With r2SCAN, we obtain for SrLa4Te5 (I4/mmm) an average volume per atom of 34.7 Å3/atom.
With TM, we obtain for the (101) face of Cu<sub>2</sub>NiTi (P4/nmm, No. 129) (film thickness 8.8 Å) a density of states within about 0.2 eV of the Fermi energy of 0.684 states/eV per atom.
With HISS, we obtain for the (110) surface of Au2Ag7Ga2 (C2/m) (13.9 Å film) (remark: doubtful: it includes the strain energy of another functional's geometry) a surface energy γ of 0.76 J/m².
Calculations on Hg<sub>2</sub>Cu<sub>4</sub>Si<sub>2</sub>Te<sub>3</sub>S<sub>5</sub> (Pm, No. 6) with r2SCAN yield a heat of formation of -0.32 eV atom⁻¹.
Calculations on the (110) face of ZnIr<sub>2</sub>Cr (P4/mmm, No. 123) (film thickness 7.7 Å) with vdW-DF-cx yield a work function of 4.76 eV.
Calculations on a substitutional iodine impurity at the sulfur site (IS) (next to 3 Mo) in MoTaS<sub>4</sub> (P-6m2, No. 187) (substituted fraction x = 1/16) with r2SCAN+D3(BJ) yield a cell parameter a of 3.269 Å, a mean dopant–neighbour distance over the 3 closest atoms of 2.754 Å and a ΔV<sub>atom</sub>/V<sub>atom</sub> of 1.768 %.
With r2SCAN, we obtain for the (010) face of PdNb<sub>3</sub> (Cmmm, No. 65) (film thickness 8.7 Å) a surface energy γ of 2.25 J/m².
With HSE06, we obtain for the (11-20) surface of TaNbInC (P-6m2) (6.3 Å film) (remark: doubtful: it includes the strain energy of another functional's geometry) a surface energy γ of 2.40 J/m².
With r2SCAN+D4, we obtain for Bi<sub>3</sub>Sb<sub>3</sub>O<sub>3</sub>AsS<sub>5</sub> (Cm, No. 8) (pair in the far arrangement) a calculated width of the largest electronic gap close to E<sub>F</sub> of 0.272 eV and a calculated gap between the highest occupied and lowest unoccupied levels of 0.000 eV.
Calculations on a substitutional vanadium impurity at the aluminum site in alumina (Pbcn, No. 60) (substituted fraction x = 1/16) with r2SCAN+D3(BJ) yield a net spin magnetization integrated over the cell of 2 μB and a maximum site-projected spin moment of 1.599 μB.
Calculations on the (110) surface of Nb5Mo4Cu (P4/mmm) (9.1 Å film) with HSE06 yield a work function of 4.55 eV.
With HSE06, we obtain for a neutral strontium vacancy (VSr) in strontium copper oxychloride (I4/mmm, No. 139) (supercell size: 35 atoms, reference: pure elements) (remark: doubtful: it includes the strain energy of another functional's geometry) a formation enthalpy of 7.21 eV.